Q: What does r²SCAN+rVV10 give for a surface O atom (bonded to 3 Mo, and to Hf of the adsorbate; 0.1 Å above the adsorbate-free surface's top heavy atom; one of 2 alike) beside reacted Hf(NEtMe)4 (split into C9H24HfN3 (on Mo and O) and C3H8N (on Mo)) on Mo(110), with half a layer of O in threefold hollows (2×1) (coverage 0.55 per nm²) (remark: other products may be lower)?
A: The shortest bond length O-Mo is 2.05 Å, the longest bond length O-Mo is 2.18 Å and the bond length O-Hf (to the adsorbate) is 2.23 Å.